cubic SiC in F4̄3m, no. 216, S_C substitutional defect in the C core of a pure-edge Lomer dislocation, Burgers vector 1/2⟨110⟩, line along ⟨110⟩, glide plane (001), core structure: 5/7 ring, one defect per 12.3 Å of line; HSE06 on r2SCAN geometries (remark: the same calculation in r2SCAN missed its lab check in Si; the crystal between the cell's cores is strongly sheared); binding energy to the dislocation (positive if they attract, Fermi level 0.34 eV above the valence band): 1.06 eV; binding energy to the dislocation (positive if they attract, Fermi level 2.18 eV above the valence band): 1.38 eV
amorphous In-Ga oxide (In:Ga = 1:5), O atom (bonded to 3 Ga; 2.84 Å from the defect) at interstitial H (charge -1; as H on metal; nearest metals Ga at 1.6 Å, Ga at 2.9 Å, In at 3.4 Å, In at 3.4 Å and Ga at 3.5 Å); r²SCAN (remark: not checked against measurements; a learned potential made the glass; usually not the lowest form at this charge; without the cell's charged background, about 0.2 eV higher per unit of positive charge; with the core hole its sign may differ); initial-state O 1s binding-energy shift (relative to its element's mean in the defect-free film): 0.50 eV; initial-state O 1s binding-energy shift (relative to the same atom without the defect): -0.26 eV
SiH(CH₃)₃* on N(CH₃)₂-precovered Mo(110), 4.5 N(CH₃)₂ nm⁻², 1.12 nm² cell; optB88-vdW//rev-vdW-DF2 (remark: the same calculation in rev-vdW-DF2 missed its lab check on clean surfaces); adsorption energy (negative if bound): -0.49 eV
amorphous InGaZnO₄ slab bearing 6.9 OH per square nanometer of surface, band of the antisymmetric deformation of CH3 bonded to Ga (4 modes per cell) at the reacting site before the step O-GaMe2* + H2O → O-GaMe(OH)* + CH4 (earlier: GaMe3 binds at O-H and loses Me as CH4), 1.2 nm² cell; r2SCAN+rVV10 (remark: not checked against measurements; one small patch, and a learned potential made the glass); infrared intensity (per cell, field normal to the surface): 3.4 km/mol